Computed values

Compound & Space group & Method & Magnetic moment [μ_B/atom] \\
\hline
Hf$_2$In$_3$C & No. 194 & r2SCAN & 0.00 \\